DFT results

With r²SCAN, we obtain for BaV3Rh5 (Pnma) a density of 8.85 g/cm³, an energy above competing phases of 202 meV/atom, a cohesive energy of 5.01 eV/atom and a states at Fermi level of 0.80 per eV per atom.
Calculations on α-rhodium(III) oxide with r²SCAN yield a density of 7.96 g/cm³, an energy above competing phases of 7 meV/atom and a cohesive energy of 4.75 eV/atom. Measurements on it find a density of 8.2 g/cm³ (rhombohedral).
With r²SCAN+rVV10, we obtain for AgNiPS4 (P21/c) a density of 3.97 g/cm³, an energy above competing phases of 65 meV/atom and a cohesive energy of 3.72 eV/atom.
With r²SCAN+rVV10, we obtain for Au₂VSb (#11) a density of 12.43 g/cm³, an energy above competing phases of 94 meV/atom, a cohesive energy of 3.89 eV/atom and a states at Fermi level of 0.43 per eV per atom.
Calculations on VWN3 (Fddd) with r²SCAN yield a density of 8.94 g/cm³, an energy above competing phases of 110 meV/atom, a cohesive energy of 6.12 eV/atom and a states at Fermi level of 0.35 per eV per atom.
Calculations on Zr₃TiN₅ (#12) with r²SCAN yield a density of 6.21 g/cm³, an energy above competing phases of 33 meV/atom, a cohesive energy of 6.88 eV/atom and a states at Fermi level of 0.14 per eV per atom.
Calculations on Ni₃Ga₂Ge (#62) with r²SCAN yield a density of 8.16 g/cm³, an energy above competing phases of 88 meV/atom, a cohesive energy of 4.19 eV/atom and a states at Fermi level of 0.40 per eV per atom.
With r²SCAN+rVV10, we obtain for RuIrTaSe6 (Pnma) a density of 8.14 g/cm³, an energy above competing phases of 48 meV/atom and a cohesive energy of 4.95 eV/atom.
With r²SCAN+U, we obtain for CrGe₂O₆ (#136) a density of 5.78 g/cm³ and an energy above competing phases of 27 meV/atom.
Calculations on Ba₂HfNbTe₆ (#143) with r²SCAN yield a density of 6.27 g/cm³, an energy above competing phases of 62 meV/atom and a cohesive energy of 4.30 eV/atom.
With optB86b-vdW, we obtain for As₂TeSeS (#11) a density of 4.93 g/cm³ and an energy above competing phases of 50 meV/atom.
Calculations on bismuth oxide (#146) with r²SCAN yield a density of 4.87 g/cm³ and a cohesive energy of 3.73 eV/atom. When Bi2O3 (monoclinic, P21/c) is measured, the cohesive energy is 3.573 eV per atom (0 K). When Bi2O3 (α (bismite), P21/c) is measured, the density is 9.371 g/cm³ (298 K, X-ray density).
With r²SCAN+U, we obtain for Li₈Mn₃Si₄O₁₅ (#4) a density of 3.06 g/cm³ and an energy above competing phases of 6 meV/atom.
With r²SCAN+rVV10, we obtain for Sc2Te2Se (C2/m) a density of 5.11 g/cm³, an energy above competing phases of 13 meV/atom and a cohesive energy of 4.83 eV/atom.
With r²SCAN+U, we obtain for Cu₂GeO₄ (#88) a density of 5.35 g/cm³ and an energy above competing phases of 125 meV/atom.
Calculations on YSi₅ (#71) with r²SCAN yield a density of 3.66 g/cm³, an energy above competing phases of 225 meV/atom, a cohesive energy of 4.67 eV/atom and a states at Fermi level of 0.36 per eV per atom.
With r²SCAN, we obtain for ZnIn₂As₂Te (#9) a density of 5.55 g/cm³ and an energy above competing phases of 13 meV/atom.
With r²SCAN+rVV10, we obtain for BeGeW2Te6 (P21) a density of 7.57 g/cm³, an energy above competing phases of 42 meV/atom, a cohesive energy of 4.11 eV/atom and a states at Fermi level of 0.09 per eV per atom.
With r²SCAN, we obtain for Ga₂MoO₅ (#12) a density of 5.67 g/cm³, an energy above competing phases of 267 meV/atom, a cohesive energy of 5.02 eV/atom and a states at Fermi level of 0.13 per eV per atom.
Calculations on LiBe₃BO₅ (#31) with r²SCAN yield a density of 2.98 g/cm³, an energy above competing phases of 14 meV/atom and a cohesive energy of 6.13 eV/atom.
Calculations on Bi2Zr2O7 (Fd-3m) with r²SCAN yield a density of 7.67 g/cm³, an energy above competing phases of 75 meV/atom and a cohesive energy of 5.81 eV/atom.
With r²SCAN, we obtain for Sr3MoTe5 (Amm2) a density of 5.08 g/cm³, an energy above competing phases of 317 meV/atom, a cohesive energy of 3.63 eV/atom and a states at Fermi level of 0.19 per eV per atom.
Calculations on CaZr₅C₃ (#164) with r²SCAN yield a density of 5.38 g/cm³, an energy above competing phases of 72 meV/atom, a cohesive energy of 6.60 eV/atom and a states at Fermi level of 0.34 per eV per atom.
Calculations on Ca2UO5 (P21/c) with r²SCAN yield a density of 5.67 g/cm³ and a cohesive energy of 6.40 eV/atom. Experiment gives it a density of 5.55 g/cm³ (294.65 K).
With r²SCAN, we obtain for NiInC (Pm) a density of 6.94 g/cm³ and an energy above competing phases of 71 meV/atom.
With r²SCAN, we obtain for lithium metaborate (#33) a density of 2.88 g/cm³, an energy above competing phases of -27 meV/atom and a cohesive energy of 5.93 eV/atom. Experiment gives LiBO2 (phase not stated) a density of 2.18 g/cm³ (298 K, monoclinic).
With r²SCAN, we obtain for Mn₂Pt (#123) a density of 11.51 g/cm³, an energy above competing phases of 11 meV/atom, a cohesive energy of 4.61 eV/atom and a states at Fermi level of 0.32 per eV per atom.
With r²SCAN, we obtain for CaZnHf2N4 (Cmcm) a density of 8.61 g/cm³, an energy above competing phases of 57 meV/atom and a cohesive energy of 5.87 eV/atom.
Calculations on Co₄B₂H (#121) with r²SCAN yield a density of 7.97 g/cm³, an energy above competing phases of 109 meV/atom, a cohesive energy of 4.86 eV/atom and a states at Fermi level of 0.43 per eV per atom.
Calculations on In₂NbO₅ (#13) with r²SCAN yield a density of 6.21 g/cm³, an energy above competing phases of 76 meV/atom and a cohesive energy of 5.37 eV/atom.
With r²SCAN, we obtain for Zn3N2 (Ia-3) (no spin) a density of 6.49 g/cm³ and a cohesive energy of 2.83 eV/atom. Experimentally, Zn3N2 (cubic D5_3 type, Ia-3) has a density of 6.22 g/cm³.
Calculations on Sr₅GeAs₂ (#55) with r²SCAN yield a density of 4.16 g/cm³, an energy above competing phases of 31 meV/atom and a cohesive energy of 3.38 eV/atom.